Computed values

Q: What does PBEsol+D3(BJ) give for strontium incorporated on the barium sublattice (Sr_{Ba}) in BaCuGe₃ (I4mm) (1-in-5 replacement) (remark: doubtful: it includes the strain energy of another functional's geometry)?
A: The ΔE_sub is 0.1 eV.

Task: estimate the r²SCAN result for cadmium incorporated on the magnesium sublattice (Cd_{Mg}) (site 2 of 6) in Mg₄YCu (Cmmm) (1-in-32 replacement).
Answer: ΔE_sub -0.3 eV

Task: estimate the PET-MAD-S 1.6 (machine-learned potential) result for Pb substituting for Nb in NbCrN (P4/nmm) (1 in 8).
Answer: ΔE_sub 7.0 eV

Q: What does rev-vdW-DF2 give for zinc incorporated on the magnesium sublattice (Zn_{Mg}) in MgSn₂ (R32) (1-in-8 replacement) (remark: doubtful: it includes the strain energy of another functional's geometry)?
A: The ΔE_sub is 0.4 eV.

Task: estimate the PBEsol result for calcium incorporated on the indium sublattice (Ca_{In}) (10-fold site) in tetragonal InTe (I4/mcm) (1-in-16 replacement) (remark: doubtful: the cell's symmetry or starting geometry may have kept it from a lower structure).
Answer: ΔE_sub -2.4 eV

Q: What does r²SCAN give for K substituting for Ba in BaP3 (P21/c) (1 in 8)?
A: The ΔE_sub is 2.3 eV.

Task: estimate the SCAN result for osmium incorporated on the ruthenium sublattice (Os_{Ru}) in half-Heusler VRuSb (1-in-8 replacement) (remark: doubtful: it includes the strain energy of another functional's geometry).
Answer: ΔE_sub 0.4 eV

Q: What does r2SCAN+rVV10 give for manganese incorporated on the copper sublattice (Mn_{Cu}) in CoCuSn₄ (P4/mmm) (1-in-4 replacement) (remark: doubtful)?
A: The ΔE_sub is -0.1 eV.

Q: What does r2SCAN+rVV10 give for silicon incorporated on the indium sublattice (Si_{In}) (site 2 of 2) in ScIn₂GaN₄ (R3m) (1-in-8 replacement) (remark: doubtful)?
A: The ΔE_sub is 0.4 eV.

Q: What does BEEF-vdW give for gallium incorporated on the aluminum sublattice (Ga_{Al}) (next to 11 Mo and 1 Nb) in NbMo₁₁Al₄ (Amm2) (1-in-8 replacement) (remark: doubtful: it includes the strain energy of another functional's geometry)?
A: The ΔE_sub is 0.3 eV.

Q: What does GAM give for phosphorus incorporated on the sulfur sublattice (P_{S}) (next to 1 Ag, 3 Ba and 2 Bi) in Ba₂Ag₅BiS₆ (C2/m) (1-in-18 replacement) (remark: doubtful: it includes the strain energy of another functional's geometry)?
A: The ΔE_sub is 2.2 eV.

Q: What does PBEsol give for silver incorporated on the silicon sublattice (Ag_{Si}) in Heusler MnCo₂Si (1-in-8 replacement)?
A: The ΔE_sub is 3.0 eV.

Task: estimate the PET-OMat-S (machine-learned potential) result for strontium incorporated on the calcium sublattice (Sr_{Ca}) in CaPtAl (P4/nmm) (1-in-8 replacement).
Answer: ΔE_sub 0.3 eV

Task: estimate the PBEsol result for tin incorporated on the silicon sublattice (Sn_{Si}) in YAu₂Si₂ (I4/mmm) (1-in-10 replacement).
Answer: ΔE_sub 0.7 eV

Q: What does PBEsol give for gallium incorporated on the germanium sublattice (Ga_{Ge}) in CrCoGe (P6₃/mmc) (1-in-12 replacement)?
A: The ΔE_sub is 0.3 eV.

Task: estimate the r²SCAN result for tantalum incorporated on the titanium sublattice (Ta_{Ti}) (site 2 of 2) in CaTi₃Bi₄ (Fmmm) (1-in-12 replacement).
Answer: ΔE_sub 1.0 eV

Task: estimate the rVV10 result for tellurium incorporated on the iodine sublattice (Te_{I}) (next to 1 Ca and 2 Cd) in CaCdI₄ (C2/m) (1-in-24 replacement).
Answer: ΔE_sub 2.2 eV

Q: What does HSE06 give for bismuth incorporated on the calcium sublattice (Bi_{Ca}) in orthorhombic CaVO₃ (1-in-8 replacement) (remark: doubtful: it includes the strain energy of another functional's geometry)?
A: The ΔE_sub is 0.2 eV.

Task: estimate the optB88-vdW result for yttrium incorporated on the strontium sublattice (Y_{Sr}) in SrPdAg₄ (F4̄3m) (1-in-4 replacement).
Answer: ΔE_sub -0.3 eV

Q: What does rev-vdW-DF2 give for Pt substituting for Pd in Pd3Te8 (R-3) (1 in 9) (remark: doubtful: it includes the strain energy of another functional's geometry)?
A: The ΔE_sub is 0.0 eV.

Task: estimate the r2SCAN+SOC result for platinum incorporated on the copper sublattice (Pt_{Cu}) in YCu₂Zn₃ (P6/mmm) (1-in-12 replacement) (remark: doubtful: it includes the strain energy of another functional's geometry).
Answer: ΔE_sub -1.3 eV

Q: What does vdW-DF3-opt2 give for gallium incorporated on the boron sublattice (Ga_{B}) in CaPdNi₃B (P6/mmm) (1-in-6 replacement) (remark: doubtful: it includes the strain energy of another functional's geometry)?
A: The ΔE_sub is 1.5 eV.

Task: estimate the r2SCAN+rVV10 result for hydrogen incorporated on the oxygen sublattice (H_{O}) (4-fold site) in Cd₂SnO₄ (Pbam) (1-in-16 replacement).
Answer: ΔE_sub 4.5 eV

Task: estimate the LDA result for niobium incorporated on the molybdenum sublattice (Nb_{Mo}) in MoAgCl₆ (R3̄) (1-in-4 replacement) (remark: doubtful: it includes the strain energy of another functional's geometry).
Answer: ΔE_sub -2.4 eV